Simulation summary

Calculations on an In atom (bonded to 5 O; 2.85 Å from the defect) at interstitial H (charge +1; as a hydroxyl; nearest metals Zn at 2.3 Å, Ga at 2.4 Å, Zn at 2.7 Å, In at 2.8 Å and Ga at 2.9 Å) in In-Ga-Zn oxide (amorphous, 3:1:2 metal atomic ratio) with HSE06 on r2SCAN geometries (remark: such values missed their lab check, which had only other elements; a learned potential made the glass) yield a nuclear quadrupole interaction constant C_Q(¹¹⁵In) of -175 MHz.

With DFT-r2SCAN, we obtain for zirconium mononitride (Fm-3m, #225) (remark: not checked against measurements) a bulk Sharvin conductance per unit area in the [100] direction at 300 K of 1.05 ×10¹⁵ S/m².

With rev-vdW-DF2, we obtain for surface decomposition of WI4* to WI3* + I* on the Si termination of tetragonal-phase WSi2(112) (remark: this method puts whole depositions too far uphill; the surface itself rearranges) a ΔE_rxn (species adsorbed separately) of -1.80 eV.

With DFT-HSE06, we obtain for a Si atom (bonded to 4 O at 1.58 to 1.62 Å; 6.0 Å from the defect's centre; 3.4 Å into the amorphous SiO2 from the interface) at interstitial O (charge 0; 6.2 Å into the amorphous SiO2 from the interface) in a stack of orthorhombic HfO2(100) on amorphous SiO2 (remark: one small model of the interface) a q_IAO(Si) in the ground state of 1.86 e.

Calculations on electron-impact ion-pair formation from gas-phase SiH2(OH) yielding SiH2⁺ and OH⁻ with ωB97M-V//ωB97X-D3(BJ) (remark: not checked against measurements) yield a thermochemical threshold at 0 K of 11.46 eV.

Calculations on bcc W(110) under a thin melt-quenched WO3 layer (layer of 42 atoms per nm², mean of 2 samples, 114 Å² surface cell) with r2SCAN + Boltzmann transport (remark: this method missed its lab check; a learned potential made the layer) yield a complement of the specularity parameter, 1 - p (0 for specular scattering) of 0.654, a ⟨Δρ·d⟩ per surface, average over current directions, thick film of 9.51 μΩ cm nm, a dρ/d(1/t) per surface in the thick-film limit, J ∥ [001] of 12.60 μΩ cm nm and a dρ/d(1/t) per surface in the thick-film limit, J ∥ [1-10] of 6.43 μΩ cm nm.

Calculations on Pca2₁ HfO2 with 3.12% Mg on cation sites, compensated by vacancies on 1.56% of O sites (clamped to the polar phase's (111) plane at -3% biaxial strain, in its own lowest orientation, one quasi-random Hf31MgO63 cell) with DFT-PBEsol (remark: not checked against measurements) yield a pseudocubic short-axis length of 4.973 Å, a median of the three pseudocubic lattice parameters of 5.007 Å and a long-axis lattice parameter of the pseudocubic cell of 5.154 Å.

Calculations on a Ga atom (neighbours O at 1.84, 1.85, 1.89 and 1.95 Å; nearest metal Zn at 3.09 Å; 2.03 Å from the defect) at an O vacancy (charge +1; the missing O was bonded to 3 Ga; nearest metals Ga at 1.8 Å, Ga at 2.0 Å, Ga at 2.2 Å, Ga at 3.1 Å and Zn at 3.1 Å) in amorphous In-Ga-Zn oxide (In:Ga:Zn = 1:4:1) with LAK on r2SCAN geometries (remark: a learned potential made the glass; it may ionize in a larger cell; this form is never the stable one in HSE06) yield an atomic s spin population ρ_s in the PAW sphere of 0.006 electrons, a p component of the local spin magnetization in the PAW sphere of 0.002 electrons and a d component of the site-projected spin magnetisation (PAW sphere) of 0.002 electrons.

With optB88-vdW//rev-vdW-DF2, we obtain for the elementary step W(CO)2* + * → W(CO)* + CO* on W(110) (remark: this method puts whole depositions too far uphill) a ΔE_rxn (species adsorbed separately) of 0.79 eV.

With r2SCAN+rVV10, we obtain for a KNbO3(001) thin-film capacitor (polar tetragonal P4mm phase) with Rh-terminated RhAl(001) electrodes at zero bias (short circuit) (17 cation planes thick, ending in KO, CsCl-type RhAl strained to fit the film, abrupt single-domain model) (remark: not checked against measurements) an electrode ε_2 (lower principal value, matched to film, tensile +) of -5.6 % and a maximum in-plane principal strain applied to the electrode to match the film (positive for tension) of -5.6 %.

With B2GP-PLYP-D3(BJ)//ωB97X-D3(BJ), we obtain for the gas-phase ion-pair formation e⁻ + ZnMeCl → ZnCl⁻ + CH3⁺ + e⁻ (remark: not checked against measurements) a thermochemical threshold at 0 K of 10.80 eV.

With PBEsol ΔSCF on r2SCAN+rVV10 geometries, we obtain for a Cl atom (in Cl2Hf; bonded to Hf; one of 2 alike) of reacted HfCl4 (split into Cl2Hf (on Si) and 2 × Cl (on Si)) on bare Si(100) p(2×2) surface with tilted dimers (coverage 0.85 per nm²) (remark: not checked against measurements; other products may be lower) a Cl 2p3/2 XPS chemical shift referenced to the Cl atom bonded to Hf in the free HfCl4 molecule of -2.05 eV.